Relaxed structures from a DFT study of V at the (11-21)[1-100] symmetric tilt grain boundary in hcp Ru

They can include metastable forms and reference structures, such as a clean host or a free molecule. Learned potentials proposed many of the starting structures, and made any amorphous part.

A periodic cell (Ru159V), relaxed in r2SCAN with the first 28 atoms held:
160
Lattice="9.3673 0 0 -4.6836 8.9433 0 0 0 25.8807" pbc="T T T"
Ru 2.342 2.517 0
Ru 7.025 2.517 0
Ru 0 6.989 0
Ru 4.684 6.989 0
Ru 1.033 0.376 0.723
Ru 5.717 0.376 0.723
Ru -1.309 4.848 0.723
Ru 3.375 4.848 0.723
Ru 0.158 2.822 1.337
Ru 4.842 2.822 1.337
Ru -2.184 7.294 1.337
Ru 2.5 7.294 1.337
Ru 3.35 0.806 1.944
Ru 8.034 0.806 1.944
Ru 1.008 5.278 1.944
Ru 5.692 5.278 1.944
Ru 1.333 0.806 23.937
Ru 6.017 0.806 23.937
Ru -1.008 5.278 23.937
Ru 3.675 5.278 23.937
Ru -0.158 2.822 24.543
Ru 4.526 2.822 24.543
Ru -2.5 7.294 24.543
Ru 2.184 7.294 24.543
Ru 3.65 0.376 25.157
Ru 8.334 0.376 25.157
Ru 1.309 4.848 25.157
Ru 5.992 4.848 25.157
Ru 2.498 3.228 2.609
Ru 7.182 3.228 2.606
Ru 0.157 7.701 2.608
Ru 4.84 7.701 2.607
Ru 5.657 1.203 3.249
Ru -1.37 5.676 3.249
Ru 3.314 5.675 3.249
Ru 0.973 1.203 3.25
Ru 0.191 3.656 3.888
Ru 4.874 3.658 3.888
Ru -2.15 8.13 3.893
Ru 2.533 8.128 3.887
Ru 3.313 1.627 4.539
Ru 7.995 1.628 4.539
Ru 0.97 6.097 4.54
Ru 5.653 6.098 4.542
Ru 2.53 4.069 5.19
Ru 7.214 4.071 5.191
Ru 0.188 8.541 5.19
Ru 4.871 8.542 5.191
Ru 0.974 2.038 5.838
Ru 5.658 2.04 5.837
Ru -1.367 6.508 5.835
Ru 3.316 6.511 5.834
Ru 2.529 0.004 6.466
Ru 7.212 0.005 6.467
Ru 0.187 4.478 6.472
Ru 4.871 4.48 6.473
Ru 3.319 2.446 7.11
Ru 8.001 2.445 7.108
Ru 0.976 6.912 7.112
Ru 5.659 6.919 7.109
Ru 0.192 0.418 7.76
Ru 4.881 0.414 7.758
Ru -2.148 4.884 7.755
Ru 2.532 4.886 7.76
Ru 0.977 2.854 8.413
Ru 5.658 2.861 8.401
Ru -1.367 7.331 8.404
Ru 3.314 7.327 8.406
Ru 2.534 0.829 9.059
Ru 7.215 0.822 9.056
Ru 0.2 5.3 9.058
Ru 4.879 5.314 9.055
Ru -1.353 3.283 9.694
Ru 3.324 3.271 9.712
Ru 0.984 7.746 9.698
Ru -3.698 7.757 9.698
Ru 0.177 1.248 10.338
Ru 4.869 1.252 10.324
Ru -2.186 5.723 10.333
Ru 2.505 5.709 10.339
Ru 1.021 3.65 11.011
Ru 5.691 3.666 11
Ru 3.347 8.147 10.996
Ru -1.334 8.161 10.996
V 2.482 1.66 11.587
Ru 7.191 1.665 11.593
Ru 0.161 6.134 11.596
Ru 4.865 6.163 11.591
Ru -1.299 4.117 12.228
Ru 3.426 4.153 12.232
Ru 1.043 8.587 12.225
Ru -3.587 8.631 12.255
Ru 4.612 1.957 12.929
Ru -2.354 6.427 12.944
Ru -0.075 1.972 12.987
Ru 2.298 6.437 12.964
Ru 1.308 4.079 13.642
Ru 5.973 4.085 13.649
Ru -1.05 8.552 13.648
Ru 3.633 8.555 13.649
Ru 2.17 1.618 14.244
Ru 6.858 1.632 14.262
Ru -0.155 6.104 14.271
Ru 4.51 6.102 14.268
Ru 3.663 3.641 14.881
Ru -1.014 3.654 14.894
Ru -3.364 8.123 14.882
Ru 1.329 8.128 14.893
Ru -0.182 1.229 15.542
Ru 4.504 1.226 15.54
Ru -2.516 5.699 15.545
Ru 2.174 5.699 15.543
Ru 1.357 3.255 16.176
Ru 6.042 3.254 16.18
Ru -0.983 7.725 16.184
Ru 3.701 7.726 16.184
Ru 2.142 0.802 16.822
Ru 6.825 0.807 16.828
Ru -0.197 5.276 16.826
Ru 4.485 5.275 16.821
Ru -0.977 2.836 17.478
Ru 3.706 2.836 17.475
Ru -3.32 7.307 17.48
Ru 1.365 7.308 17.476
Ru -0.196 0.394 18.129
Ru 4.49 0.396 18.126
Ru -2.535 4.867 18.125
Ru 2.148 4.865 18.126
Ru 1.363 2.428 18.77
Ru 6.047 2.429 18.771
Ru -0.978 6.9 18.77
Ru 3.705 6.898 18.77
Ru -0.189 4.461 19.408
Ru 4.494 4.461 19.407
Ru -2.531 8.935 19.403
Ru 2.152 8.933 19.407
Ru -0.977 2.027 20.046
Ru 3.706 2.027 20.044
Ru -3.318 6.498 20.044
Ru 1.364 6.498 20.045
Ru 2.151 4.058 20.689
Ru 6.835 4.058 20.69
Ru -0.192 8.53 20.689
Ru 4.493 8.53 20.689
Ru 1.371 1.617 21.339
Ru 6.054 1.617 21.34
Ru -0.971 6.089 21.34
Ru 3.713 6.089 21.34
Ru -0.192 3.649 21.993
Ru 4.492 3.648 21.993
Ru -2.534 8.12 21.993
Ru 2.149 8.12 21.993
Ru 3.709 1.197 22.632
Ru 8.392 1.197 22.631
Ru 1.367 5.668 22.632
Ru 6.051 5.669 22.631
Ru 2.183 3.224 23.272
Ru 6.867 3.224 23.272
Ru -0.159 7.696 23.272
Ru 4.525 7.696 23.272

A periodic cell (Ru159V), relaxed in r2SCAN with the first 28 atoms held:
160
Lattice="9.3673 0 0 -4.6836 8.9433 0 0 0 25.8807" pbc="T T T"
Ru 2.342 2.517 0
Ru 7.025 2.517 0
Ru 0 6.989 0
Ru 4.684 6.989 0
Ru 1.033 0.376 0.723
Ru 5.717 0.376 0.723
Ru -1.309 4.848 0.723
Ru 3.375 4.848 0.723
Ru 0.158 2.822 1.337
Ru 4.842 2.822 1.337
Ru -2.184 7.294 1.337
Ru 2.5 7.294 1.337
Ru 3.35 0.806 1.944
Ru 8.034 0.806 1.944
Ru 1.008 5.278 1.944
Ru 5.692 5.278 1.944
Ru 1.333 0.806 23.937
Ru 6.017 0.806 23.937
Ru -1.008 5.278 23.937
Ru 3.675 5.278 23.937
Ru -0.158 2.822 24.543
Ru 4.526 2.822 24.543
Ru -2.5 7.294 24.543
Ru 2.184 7.294 24.543
Ru 3.65 0.376 25.157
Ru 8.334 0.376 25.157
Ru 1.309 4.848 25.157
Ru 5.992 4.848 25.157
Ru 2.494 3.224 2.607
Ru 7.179 3.225 2.608
Ru 0.152 7.696 2.608
Ru 4.836 7.696 2.607
Ru 0.968 1.197 3.25
Ru 3.309 5.667 3.249
Ru 5.652 1.197 3.25
Ru -1.374 5.667 3.251
Ru 0.184 3.649 3.888
Ru 4.867 3.649 3.886
Ru -2.158 8.12 3.886
Ru 2.526 8.122 3.887
Ru 3.303 1.616 4.539
Ru 7.987 1.618 4.544
Ru 0.961 6.088 4.541
Ru 5.646 6.089 4.54
Ru 2.521 4.058 5.189
Ru 7.203 4.057 5.19
Ru 0.178 8.528 5.19
Ru 4.862 8.528 5.192
Ru 0.964 2.025 5.835
Ru 5.646 2.024 5.833
Ru -1.379 6.496 5.834
Ru 3.304 6.498 5.836
Ru 0.174 4.462 6.473
Ru 4.857 4.463 6.473
Ru -2.168 8.934 6.471
Ru 2.515 8.933 6.471
Ru 3.302 2.425 7.105
Ru 7.986 2.424 7.109
Ru 0.961 6.898 7.109
Ru 5.645 6.9 7.109
Ru 0.178 0.395 7.753
Ru 4.859 0.39 7.757
Ru -2.167 4.868 7.755
Ru 2.519 4.866 7.754
Ru 0.956 2.839 8.406
Ru 5.636 2.835 8.405
Ru -1.385 7.306 8.412
Ru 3.298 7.307 8.405
Ru 4.863 5.281 9.048
Ru 2.519 0.804 9.057
Ru 7.201 0.806 9.058
Ru 0.174 5.273 9.06
Ru 3.312 3.249 9.697
Ru -1.379 3.251 9.695
Ru -3.723 7.732 9.697
Ru 0.954 7.723 9.698
Ru 0.143 1.23 10.336
Ru 4.833 1.218 10.33
Ru 2.488 5.704 10.333
Ru -2.189 5.681 10.359
Ru 0.972 3.646 10.993
Ru 5.642 3.641 10.969
Ru -1.349 8.104 11.004
Ru 3.345 8.116 11.001
Ru 2.485 1.635 11.609
Ru 7.178 1.66 11.617
Ru 0.145 6.087 11.622
Ru 4.838 6.086 11.613
V -1.271 4.098 12.238
Ru 3.36 4.087 12.218
Ru -3.681 8.566 12.207
Ru 1.029 8.563 12.216
Ru 0.004 1.983 12.933
Ru 4.674 1.957 12.935
Ru 2.357 6.435 12.935
Ru -2.336 6.458 12.928
Ru 6.017 4.106 13.595
Ru 1.326 4.115 13.671
Ru -1.017 8.576 13.671
Ru 3.648 8.581 13.662
Ru 2.202 1.661 14.276
Ru 6.88 1.674 14.269
Ru -0.16 6.123 14.281
Ru 4.546 6.139 14.277
Ru -0.993 3.676 14.883
Ru 3.692 3.679 14.889
Ru -3.339 8.155 14.886
Ru 1.339 8.152 14.883
Ru -0.15 1.256 15.544
Ru -2.491 5.72 15.531
Ru 2.193 5.73 15.549
Ru 4.535 1.256 15.551
Ru 1.383 3.282 16.178
Ru 6.062 3.281 16.175
Ru -0.966 7.753 16.189
Ru 3.72 7.753 16.189
Ru 2.161 0.829 16.825
Ru 6.844 0.829 16.822
Ru -0.18 5.301 16.825
Ru 4.504 5.298 16.824
Ru -0.959 2.858 17.477
Ru 3.726 2.859 17.48
Ru -3.301 7.328 17.472
Ru 1.382 7.331 17.477
Ru -0.177 0.413 18.128
Ru 4.505 0.414 18.13
Ru -2.521 4.886 18.123
Ru 2.163 4.887 18.127
Ru 1.379 2.446 18.774
Ru 6.062 2.447 18.768
Ru -0.964 6.916 18.773
Ru 3.72 6.918 18.773
Ru 2.165 0.005 19.408
Ru 6.849 0.006 19.408
Ru -0.176 4.476 19.41
Ru 4.507 4.477 19.41
Ru -0.966 2.041 20.042
Ru 3.717 2.041 20.046
Ru -3.307 6.512 20.044
Ru 1.376 6.512 20.045
Ru 2.161 4.071 20.691
Ru 6.845 4.071 20.689
Ru -0.181 8.542 20.69
Ru 4.502 8.542 20.69
Ru 1.379 1.628 21.339
Ru 6.062 1.628 21.339
Ru -0.964 6.099 21.34
Ru 3.72 6.099 21.341
Ru -0.187 3.657 21.993
Ru 4.497 3.656 21.993
Ru -2.529 8.128 21.993
Ru 2.155 8.129 21.993
Ru 3.714 1.203 22.632
Ru 8.398 1.203 22.631
Ru 1.372 5.675 22.632
Ru 6.056 5.675 22.631
Ru 2.186 3.228 23.273
Ru 6.87 3.228 23.273
Ru -0.156 7.699 23.273
Ru 4.528 7.699 23.273

A periodic cell (Ru159V), relaxed in r2SCAN with the first 28 atoms held:
160
Lattice="9.3673 0 0 -4.6836 8.9433 0 0 0 25.8807" pbc="T T T"
Ru 2.342 2.517 0
Ru 7.025 2.517 0
Ru 0 6.989 0
Ru 4.684 6.989 0
Ru 1.033 0.376 0.723
Ru 5.717 0.376 0.723
Ru -1.309 4.848 0.723
Ru 3.375 4.848 0.723
Ru 0.158 2.822 1.337
Ru 4.842 2.822 1.337
Ru -2.184 7.294 1.337
Ru 2.5 7.294 1.337
Ru 3.35 0.806 1.944
Ru 8.034 0.806 1.944
Ru 1.008 5.278 1.944
Ru 5.692 5.278 1.944
Ru 1.333 0.806 23.937
Ru 6.017 0.806 23.937
Ru -1.008 5.278 23.937
Ru 3.675 5.278 23.937
Ru -0.158 2.822 24.543
Ru 4.526 2.822 24.543
Ru -2.5 7.294 24.543
Ru 2.184 7.294 24.543
Ru 3.65 0.376 25.157
Ru 8.334 0.376 25.157
Ru 1.309 4.848 25.157
Ru 5.992 4.848 25.157
Ru 2.499 3.227 2.607
Ru 7.183 3.227 2.608
Ru 0.157 7.699 2.607
Ru 4.841 7.698 2.607
Ru 0.974 1.2 3.249
Ru 5.658 1.2 3.249
Ru -1.367 5.671 3.249
Ru 3.316 5.671 3.249
Ru 0.193 3.653 3.888
Ru 4.877 3.653 3.887
Ru -2.148 8.125 3.888
Ru 2.535 8.126 3.888
Ru 3.316 1.622 4.54
Ru 7.999 1.622 4.541
Ru 0.973 6.093 4.539
Ru 5.657 6.094 4.541
Ru 2.534 4.064 5.19
Ru 7.218 4.064 5.192
Ru 0.193 8.535 5.19
Ru 4.877 8.536 5.194
Ru 0.979 2.031 5.833
Ru 5.662 2.033 5.835
Ru -1.363 6.503 5.836
Ru 3.321 6.504 5.836
Ru 7.217 0 6.473
Ru 0.191 4.47 6.471
Ru 4.876 4.471 6.472
Ru -2.149 8.941 6.47
Ru 3.323 2.437 7.109
Ru 8.007 2.435 7.112
Ru 0.981 6.908 7.107
Ru 5.665 6.906 7.11
Ru 0.201 0.403 7.755
Ru 4.884 0.403 7.752
Ru -2.143 4.874 7.759
Ru 2.54 4.878 7.752
Ru 0.982 2.85 8.403
Ru 5.667 2.845 8.405
Ru -1.361 7.316 8.406
Ru 3.323 7.318 8.402
Ru 2.552 0.815 9.061
Ru 7.231 0.816 9.059
Ru 0.199 5.291 9.055
Ru 4.89 5.286 9.059
Ru -1.354 3.258 9.713
Ru 3.331 3.276 9.686
Ru -3.693 7.74 9.701
Ru 0.989 7.738 9.695
Ru 0.181 1.24 10.329
Ru 4.859 1.238 10.334
Ru -2.166 5.713 10.337
Ru 2.512 5.719 10.333
Ru 1.017 3.65 10.997
Ru 5.713 3.655 11.005
Ru -1.321 8.124 10.996
Ru 3.368 8.141 10.996
Ru 7.242 1.622 11.648
Ru 2.547 1.655 11.572
Ru 0.184 6.106 11.606
Ru 4.851 6.122 11.606
Ru -1.289 4.102 12.236
Ru 3.39 4.099 12.225
Ru 1.045 8.563 12.233
Ru -3.62 8.614 12.253
V -0.002 1.994 12.94
Ru 4.682 1.961 12.94
Ru 2.367 6.439 12.925
Ru -2.366 6.439 12.952
Ru 1.282 4.105 13.643
Ru -1.051 8.566 13.647
Ru 3.613 8.616 13.627
Ru 5.971 4.103 13.654
Ru 2.119 1.625 14.231
Ru 6.816 1.658 14.308
Ru -0.19 6.109 14.277
Ru 4.51 6.125 14.278
Ru -1.021 3.652 14.885
Ru 3.65 3.657 14.875
Ru -3.371 8.144 14.885
Ru 1.318 8.127 14.885
Ru 4.506 1.24 15.547
Ru -2.514 5.721 15.547
Ru 2.163 5.713 15.542
Ru -0.185 1.241 15.552
Ru 1.351 3.261 16.168
Ru 6.033 3.279 16.194
Ru -0.992 7.741 16.187
Ru 3.69 7.743 16.181
Ru 2.133 0.817 16.821
Ru 6.811 0.817 16.819
Ru -0.203 5.292 16.826
Ru 4.473 5.287 16.821
Ru 3.698 2.846 17.475
Ru -0.985 2.851 17.478
Ru -3.326 7.32 17.478
Ru 1.358 7.318 17.474
Ru -0.203 0.404 18.126
Ru 4.481 0.404 18.13
Ru -2.542 4.879 18.129
Ru 2.141 4.875 18.121
Ru 1.358 2.437 18.768
Ru 6.042 2.439 18.772
Ru -0.984 6.91 18.774
Ru 3.7 6.907 18.771
Ru 2.148 0 19.406
Ru -0.193 4.47 19.41
Ru 4.489 4.47 19.408
Ru 2.147 8.94 19.41
Ru -0.982 2.033 20.047
Ru 3.702 2.035 20.045
Ru -3.324 6.506 20.044
Ru 1.36 6.504 20.044
Ru 2.147 4.065 20.688
Ru 6.831 4.065 20.691
Ru -0.195 8.536 20.691
Ru 4.488 8.537 20.688
Ru 1.367 1.624 21.339
Ru 6.05 1.623 21.341
Ru -0.974 6.095 21.341
Ru 3.709 6.094 21.34
Ru -0.195 3.653 21.992
Ru 4.488 3.653 21.993
Ru -2.537 8.125 21.992
Ru 2.147 8.125 21.991
Ru 3.707 1.2 22.632
Ru 8.391 1.201 22.631
Ru 1.366 5.672 22.632
Ru 6.049 5.673 22.632
Ru 2.182 3.227 23.273
Ru 6.865 3.227 23.273
Ru -0.16 7.698 23.273
Ru 4.523 7.698 23.273

A periodic cell (Ru159V), relaxed in r2SCAN with the first 28 atoms held:
160
Lattice="9.3673 0 0 -4.6836 8.9433 0 0 0 25.8807" pbc="T T T"
Ru 2.342 2.517 0
Ru 7.025 2.517 0
Ru 0 6.989 0
Ru 4.684 6.989 0
Ru 1.033 0.376 0.723
Ru 5.717 0.376 0.723
Ru -1.309 4.848 0.723
Ru 3.375 4.848 0.723
Ru 0.158 2.822 1.337
Ru 4.842 2.822 1.337
Ru -2.184 7.294 1.337
Ru 2.5 7.294 1.337
Ru 3.35 0.806 1.944
Ru 8.034 0.806 1.944
Ru 1.008 5.278 1.944
Ru 5.692 5.278 1.944
Ru 1.333 0.806 23.937
Ru 6.017 0.806 23.937
Ru -1.008 5.278 23.937
Ru 3.675 5.278 23.937
Ru -0.158 2.822 24.543
Ru 4.526 2.822 24.543
Ru -2.5 7.294 24.543
Ru 2.184 7.294 24.543
Ru 3.65 0.376 25.157
Ru 8.334 0.376 25.157
Ru 1.309 4.848 25.157
Ru 5.992 4.848 25.157
Ru 2.497 3.232 2.608
Ru 7.18 3.231 2.607
Ru 0.155 7.702 2.607
Ru 4.839 7.703 2.607
Ru 5.653 1.205 3.249
Ru -1.371 5.678 3.249
Ru 0.969 1.208 3.254
Ru 3.312 5.677 3.25
Ru 0.187 3.661 3.885
Ru 4.873 3.662 3.886
Ru -2.153 8.132 3.889
Ru 2.529 8.132 3.887
Ru 3.309 1.633 4.54
Ru 7.992 1.632 4.54
Ru 0.966 6.103 4.539
Ru 5.65 6.105 4.541
Ru 2.527 4.075 5.193
Ru 7.21 4.077 5.193
Ru 0.184 8.549 5.189
Ru 4.866 8.546 5.189
Ru 0.97 2.043 5.827
Ru 5.655 2.044 5.832
Ru -1.373 6.52 5.838
Ru 3.311 6.517 5.837
Ru 2.523 0.018 6.471
Ru 7.208 0.011 6.474
Ru 0.18 4.486 6.471
Ru 4.865 4.485 6.469
Ru 3.312 2.457 7.114
Ru 7.991 2.454 7.112
Ru 0.972 6.927 7.108
Ru 5.651 6.923 7.106
Ru 0.185 0.427 7.752
Ru 4.87 0.421 7.757
Ru -2.156 4.898 7.753
Ru 2.527 4.895 7.761
Ru 0.976 2.871 8.412
Ru 5.654 2.862 8.402
Ru 3.305 7.339 8.409
Ru -1.378 7.351 8.405
Ru 2.531 0.844 9.064
Ru 7.21 0.836 9.059
Ru 0.192 5.31 9.059
Ru 4.872 5.311 9.055
Ru -1.371 3.297 9.691
Ru 3.309 3.296 9.697
Ru -3.703 7.769 9.687
Ru 0.974 7.751 9.696
Ru 0.155 1.276 10.335
Ru 4.842 1.267 10.334
Ru -2.184 5.736 10.341
Ru 2.486 5.717 10.35
V 1.012 3.67 10.962
Ru 5.699 3.688 10.994
Ru -1.343 8.175 11.001
Ru 3.344 8.16 10.999
Ru 2.456 1.732 11.607
Ru 7.195 1.68 11.594
Ru 0.149 6.157 11.591
Ru 4.853 6.168 11.581
Ru -1.244 4.114 12.226
Ru -3.63 8.6 12.221
Ru 1.054 8.603 12.227
Ru 3.466 4.154 12.274
Ru -0.014 1.936 12.947
Ru 4.651 1.946 12.956
Ru -2.369 6.427 12.956
Ru 2.306 6.437 12.95
Ru 1.306 4.069 13.62
Ru 5.98 4.064 13.64
Ru -1.023 8.536 13.67
Ru 3.65 8.54 13.662
Ru 2.185 1.613 14.263
Ru 6.856 1.615 14.269
Ru -0.159 6.078 14.263
Ru 4.519 6.083 14.264
Ru -0.998 3.631 14.879
Ru 3.678 3.636 14.884
Ru -3.351 8.107 14.887
Ru 1.33 8.107 14.889
Ru -2.506 5.684 15.538
Ru 2.179 5.689 15.54
Ru -0.164 1.213 15.551
Ru 4.523 1.214 15.55
Ru 1.366 3.239 16.179
Ru 6.054 3.242 16.186
Ru -0.974 7.712 16.185
Ru 3.71 7.708 16.183
Ru 2.151 0.794 16.828
Ru 6.836 0.794 16.825
Ru -0.19 5.263 16.822
Ru 4.493 5.261 16.824
Ru -0.971 2.827 17.477
Ru 3.714 2.825 17.482
Ru -3.311 7.296 17.475
Ru 1.372 7.296 17.476
Ru -0.187 0.384 18.124
Ru 4.497 0.383 18.128
Ru -2.528 4.858 18.127
Ru 2.155 4.856 18.126
Ru 1.37 2.421 18.767
Ru 6.055 2.42 18.77
Ru -0.971 6.89 18.771
Ru 3.712 6.89 18.772
Ru -0.183 4.454 19.406
Ru 4.501 4.454 19.408
Ru -2.525 8.925 19.406
Ru 2.158 8.925 19.408
Ru -0.971 2.019 20.045
Ru 3.712 2.019 20.045
Ru -3.314 6.491 20.045
Ru 1.37 6.491 20.045
Ru 2.155 4.052 20.689
Ru 6.839 4.052 20.69
Ru -0.187 8.523 20.69
Ru 4.497 8.523 20.691
Ru 1.374 1.612 21.34
Ru 6.058 1.612 21.34
Ru -0.968 6.084 21.341
Ru 3.716 6.084 21.34
Ru -0.189 3.644 21.993
Ru 4.494 3.644 21.993
Ru -2.531 8.116 21.993
Ru 2.152 8.116 21.993
Ru 3.711 1.194 22.631
Ru 8.394 1.194 22.631
Ru 1.369 5.665 22.631
Ru 6.053 5.666 22.631
Ru 2.185 3.222 23.272
Ru 6.869 3.222 23.272
Ru -0.156 7.694 23.272
Ru 4.527 7.694 23.272

A periodic cell (Ru159V), relaxed in r2SCAN with the first 28 atoms held:
160
Lattice="9.3673 0 0 -4.6836 8.9433 0 0 0 25.8807" pbc="T T T"
Ru 2.342 2.517 0
Ru 7.025 2.517 0
Ru 0 6.989 0
Ru 4.684 6.989 0
Ru 1.033 0.376 0.723
Ru 5.717 0.376 0.723
Ru -1.309 4.848 0.723
Ru 3.375 4.848 0.723
Ru 0.158 2.822 1.337
Ru 4.842 2.822 1.337
Ru -2.184 7.294 1.337
Ru 2.5 7.294 1.337
Ru 3.35 0.806 1.944
Ru 8.034 0.806 1.944
Ru 1.008 5.278 1.944
Ru 5.692 5.278 1.944
Ru 1.333 0.806 23.937
Ru 6.017 0.806 23.937
Ru -1.008 5.278 23.937
Ru 3.675 5.278 23.937
Ru -0.158 2.822 24.543
Ru 4.526 2.822 24.543
Ru -2.5 7.294 24.543
Ru 2.184 7.294 24.543
Ru 3.65 0.376 25.157
Ru 8.334 0.376 25.157
Ru 1.309 4.848 25.157
Ru 5.992 4.848 25.157
Ru 2.496 3.227 2.606
Ru 7.179 3.226 2.605
Ru 0.154 7.698 2.607
Ru 4.838 7.698 2.608
Ru 0.971 1.2 3.248
Ru 5.654 1.2 3.249
Ru -1.371 5.67 3.248
Ru 3.312 5.672 3.249
Ru 0.188 3.653 3.887
Ru 4.872 3.655 3.888
Ru -2.154 8.126 3.884
Ru 2.529 8.124 3.884
Ru 3.309 1.622 4.537
Ru 7.991 1.622 4.537
Ru 0.966 6.094 4.541
Ru 5.65 6.095 4.54
Ru 2.526 4.065 5.188
Ru 7.207 4.064 5.191
Ru 0.183 8.533 5.193
Ru 4.867 8.538 5.189
Ru 0.971 2.035 5.836
Ru 5.649 2.034 5.835
Ru -1.37 6.508 5.833
Ru 3.31 6.504 5.832
Ru 7.206 0.002 6.469
Ru 0.179 4.47 6.475
Ru 4.865 4.472 6.47
Ru -2.161 8.942 6.47
Ru 3.308 2.433 7.106
Ru 8.001 2.439 7.115
Ru 0.967 6.911 7.104
Ru 5.65 6.915 7.107
Ru 0.184 0.407 7.755
Ru 4.868 0.404 7.753
Ru -2.152 4.874 7.764
Ru 2.526 4.876 7.752
Ru 0.956 2.848 8.397
Ru 5.651 2.851 8.41
Ru -1.378 7.306 8.407
Ru 3.31 7.317 8.402
Ru 2.53 0.82 9.053
Ru 7.214 0.822 9.053
Ru 0.175 5.28 9.058
Ru 4.876 5.291 9.054
V -1.376 3.257 9.699
Ru 3.32 3.274 9.692
Ru -3.715 7.741 9.688
Ru 0.971 7.741 9.696
Ru 4.841 1.247 10.331
Ru 0.144 1.259 10.327
Ru -2.179 5.714 10.328
Ru 2.498 5.716 10.332
Ru 1.007 3.667 11
Ru 5.692 3.662 10.975
Ru -1.332 8.141 10.995
Ru 3.346 8.153 10.987
Ru 2.497 1.652 11.601
Ru 7.182 1.664 11.586
Ru 0.162 6.126 11.595
Ru 4.84 6.126 11.599
Ru -1.286 4.102 12.216
Ru 3.379 4.1 12.223
Ru -3.645 8.572 12.22
Ru 1.039 8.566 12.219
Ru -0.011 1.951 12.939
Ru 4.673 1.956 12.943
Ru -2.354 6.425 12.944
Ru 2.339 6.427 12.942
Ru 1.296 4.096 13.649
Ru 5.992 4.087 13.651
Ru -1.038 8.563 13.66
Ru 3.646 8.563 13.662
Ru 2.181 1.646 14.271
Ru 6.862 1.643 14.275
Ru -0.163 6.117 14.275
Ru 4.527 6.113 14.272
Ru -1.012 3.659 14.888
Ru 3.677 3.66 14.888
Ru -3.351 8.132 14.88
Ru 1.331 8.131 14.883
Ru -0.159 1.24 15.545
Ru 4.524 1.239 15.546
Ru -2.5 5.711 15.545
Ru 2.183 5.711 15.543
Ru 1.371 3.266 16.184
Ru 6.05 3.266 16.182
Ru -0.975 7.738 16.189
Ru 3.71 7.738 16.185
Ru 2.151 0.813 16.824
Ru 6.835 0.814 16.823
Ru -0.188 5.285 16.825
Ru 4.493 5.286 16.826
Ru -0.969 2.846 17.475
Ru 3.714 2.845 17.478
Ru -3.311 7.317 17.477
Ru 1.374 7.317 17.477
Ru -0.187 0.403 18.127
Ru 4.497 0.403 18.128
Ru -2.529 4.874 18.127
Ru 2.156 4.875 18.128
Ru 1.371 2.436 18.771
Ru 6.055 2.435 18.772
Ru -0.971 6.907 18.772
Ru 3.713 6.907 18.773
Ru -0.183 4.467 19.409
Ru 4.501 4.468 19.409
Ru -2.525 8.94 19.408
Ru 2.159 8.94 19.409
Ru -0.971 2.032 20.046
Ru 3.712 2.032 20.045
Ru -3.313 6.504 20.046
Ru 1.37 6.504 20.045
Ru 2.156 4.063 20.69
Ru 6.84 4.063 20.691
Ru -0.186 8.535 20.69
Ru 4.498 8.535 20.691
Ru 1.374 1.622 21.34
Ru 6.058 1.622 21.34
Ru -0.967 6.093 21.341
Ru 3.716 6.093 21.34
Ru -0.19 3.652 21.993
Ru 4.494 3.652 21.993
Ru -2.531 8.123 21.993
Ru 2.152 8.123 21.993
Ru 3.711 1.199 22.632
Ru 8.395 1.199 22.632
Ru 1.369 5.671 22.632
Ru 6.054 5.671 22.632
Ru 2.185 3.226 23.273
Ru 6.868 3.226 23.273
Ru -0.158 7.697 23.273
Ru 4.526 7.697 23.273
